Calculated properties

the reaction Al(acac)(CH3)2* → Al(acac)(CH3)* + CH3* on Al/Sc-terminated Al3Sc(111), acac: acetylacetonate by rev-vdW-DF2 (remark: this method missed its lab check) => Ea from the adsorbed reactant 0.91 eV, energy of the activated complex relative to the reactant in the gas phase -0.60 eV
orthorhombic (Pca2_1) Hf0.5Zr0.5O2(001) ferroelectric capacitor with Mo(110) electrodes at zero bias, 8 cation planes thick, ordered alloy, bcc Mo strained to fit the film, abrupt single-domain model, polarization counted from cubic fluorite, polarized from bottom to top, with one O vacancy between cation planes 6 and 7 from the bottom, on a site that is threefold in the bulk, one per 79 Å², neutral cell, planes counted from the interface that the polarization points away from by r²SCAN+rVV10 (remark: not checked against measurements) => DOS(EF) of cation plane 7 0.057 per eV per cation, DOS(EF) of cation plane 8 0.16 per eV per cation
unsupported (001) nanosheet comprising 6 cationic layers of orthorhombic Pca21-Hf0.5Zr0.5O2, polar axis c, Hf and Zr in alternate planes, with 1 × (O replaced by NH) on each face per 26 Å² cell, faces named by its polarization as cut by r²SCAN on r²SCAN+rVV10 geometries (remark: not checked against measurements; the film left that phase as it relaxed, and what it became depends on the search) => surface excess energy per unit area, averaged over the top and bottom surfaces and referenced to the crystal and free NH3 and H2O at 0 K 2.179 J/m², ΔE vs. bulk m-phase (P21/c) and free NH3 and H2O at 0 K 654.8 meV per cation
hexafluoroacetylacetone (enol) adsorbed on bare Rh(111), 1.01 intact molecules per nm² by r²SCAN+rVV10 => deformation energy of the substrate 0.31 eV, ΔE_def of the adsorbate 2.17 eV, adsorbate-surface interaction energy E_int at the adsorbed geometry -4.98 eV, ΔEc,nl on adsorption (nonlocal dispersion term) -0.90 eV